## amorphous oxide with a metal composition of In:Ga:Zn = 1:2:1, O atom (bonded to 1 In, 1 Ga and 1 Zn; 2.21 Å from the defect) at an O vacancy (charge +2; the missing O was bonded to 1 In and 2 Ga; nearest metals Ga at 2.0 Å, In at 2.4 Å, Ga at 2.6 Å, Zn at 2.6 Å and In at 3.2 Å)
HSE06 on r2SCAN geometries results
remark: such values missed their lab check; a learned potential made the glass; includes a lasting rearrangement of the glass
NQCC C_Q for ¹⁷O: 6.36 MHz

## indium zinc oxide (amorphous, 1 In per 3 Zn), O atom (bonded to 1 In and 2 Zn; to 1 In and 3 Zn without the defect; 3.04 Å from the defect) at an O vacancy holding two H (charge 0; as two H on metals; the missing O was bonded to 3 In and 1 Zn; nearest metals In at 2.1 Å, Zn at 2.1 Å, In at 2.2 Å, In at 2.6 Å and Zn at 2.9 Å)
HSE06 on r2SCAN geometries results
remark: such values missed their lab check; a learned potential made the glass
NQCC C_Q for ¹⁷O: 5.04 MHz

## a-InGaZnO4 obtained at a quenching rate of 270 K ps⁻¹, O atom (bonded to 1 Ga and 3 Zn; 2.96 Å from the defect) at interstitial H (charge -1; as H on metal; nearest metals Zn at 1.6 Å, Ga at 2.4 Å, Ga at 2.6 Å, Zn at 3.3 Å and Zn at 3.4 Å)
HSE06 on r2SCAN geometries results
remark: such values missed their lab check; a learned potential made the glass; usually not the lowest form at this charge; includes a lasting rearrangement of the glass
NQCC C_Q for ¹⁷O: -2.81 MHz

## amorphous oxide with a metal composition of In:Ga:Zn = 4:1:1, O atom (bonded to 3 In and 1 Ga; 3.53 Å from the defect) at an O vacancy (charge +2; the missing O was bonded to 3 In and 1 Ga; nearest metals Ga at 1.6 Å, In at 2.1 Å, In at 2.5 Å, In at 2.8 Å and In at 3.3 Å)
HSE06 on r2SCAN geometries results
remark: such values missed their lab check; a learned potential made the glass; the sign means little, as η is near 1
NQCC C_Q for ¹⁷O: 1.57 MHz

## indium gallium oxide (amorphous, 1 In per 1 Ga), O atom (bonded to 3 In and 1 Ga; 3.22 Å from the defect) at an O vacancy (charge 0; the missing O was bonded to 3 In; nearest metals In at 1.7 Å, In at 1.9 Å, In at 2.6 Å, Ga at 3.4 Å and Ga at 3.5 Å)
r2SCAN results
remark: such values missed their lab check; a learned potential made the glass
NQCC C_Q for ¹⁷O: 0.99 MHz
η (EFG): 0.87

## amorphous oxide with a metal composition of In:Ga:Zn = 3:1:1, O atom (of a hydroxyl; neighbours In at 2.12 Å (which has 7 O), In at 2.18 Å (6 O); H at 0.992 Å; 0.99 Å from the defect) at interstitial H (charge +1; as a hydroxyl; nearest metals In at 2.4 Å, In at 2.8 Å, Zn at 2.8 Å, In at 2.8 Å and In at 2.9 Å)
r2SCAN results
remark: such values missed their lab check; a learned potential made the glass; the sign means little, as η is near 1
NQCC C_Q for ¹⁷O: -4.69 MHz
η (EFG): 0.89

## amorphous oxide with a metal composition of In:Ga:Zn = 1:1:2, O atom (bonded to 1 In, 1 Ga and 2 Zn; 3.73 Å from the defect) at interstitial H (charge -1; as H on metal; nearest metals Zn at 1.7 Å, Zn at 1.7 Å, Ga at 2.5 Å, Zn at 3.0 Å and Ga at 3.2 Å)
r2SCAN results
remark: such values missed their lab check; a learned potential made the glass; usually not the lowest form at this charge; the sign means little, as η is near 1
NQCC C_Q for ¹⁷O: 4.27 MHz
η (EFG): 0.93

## amorphous In-Ga-Zn oxide (In:Ga:Zn = 10:1:1), O atom (bonded to 4 In at 2.08 to 2.23 Å), defect-free, quenched sample 2
r2SCAN with semicore states results
remark: such values missed their lab check; a learned potential made the glass
NQCC C_Q for ¹⁷O: 2.63 MHz

## amorphous oxide with a metal composition of In:Ga:Zn = 1:3:6, O atom (bonded to 1 In, 1 Ga and 2 Zn; 3.79 Å from the defect) at interstitial H (charge -1; as H on metal; nearest metals Ga at 1.6 Å, Zn at 1.9 Å, Ga at 2.5 Å, Zn at 3.2 Å and Zn at 3.5 Å)
LAK on r2SCAN geometries results
remark: such values missed their lab check; a learned potential made the glass; usually not the lowest form at this charge; the sign means little, as η is near 1
NQCC C_Q for ¹⁷O: -2.31 MHz

## amorphous oxide with a metal composition of In:Ga:Zn = 2:2:1, O atom (bonded to 1 In and 2 Ga; 3.23 Å from the defect) at interstitial H (charge -1; as a hydroxyl; nearest metals Ga at 2.7 Å, Zn at 2.7 Å, In at 2.9 Å, In at 2.9 Å and In at 3.1 Å)
LAK on r2SCAN geometries results
remark: such values missed their lab check; a learned potential made the glass; metals trap two of the electrons, and in HSE06 such forms are almost never as stable as charge +1
NQCC C_Q for ¹⁷O: 5.11 MHz

## In2O3 in the amorphous state, O atom (bonded to 3 In; 2.65 Å from the defect) at an O vacancy holding one H (charge -1; as H on metal; the missing O was bonded to 3 In; nearest metals In at 1.8 Å, In at 1.9 Å, In at 2.2 Å, In at 3.5 Å and In at 3.5 Å)
LAK on r2SCAN geometries results
remark: such values missed their lab check; a learned potential made the glass; it may ionize in a larger cell; metals trap two of the electrons, and in HSE06 such forms are almost never as stable as charge +1
NQCC C_Q for ¹⁷O: 3.57 MHz

## amorphous oxide with a metal composition of In:Ga:Zn = 1:4:1, O atom (neighbours Ga at 1.82 Å (which has 5 O), Ga at 2.05 Å (4 O), In at 2.21 Å (4 O); 2.05 Å from the defect) at an O vacancy holding one H (charge -1; as H on metal; the missing O was bonded to 3 Ga; nearest metals Ga at 1.8 Å, Ga at 2.0 Å, Ga at 2.3 Å, In at 2.8 Å and Ga at 2.9 Å)
r2SCAN results
remark: such values missed their lab check; a learned potential made the glass; metals trap two of the electrons, and in HSE06 such forms are almost never as stable as charge +1; includes a lasting rearrangement of the glass; the sign means little, as η is near 1
NQCC C_Q for ¹⁷O: -2.75 MHz
η (EFG): 0.92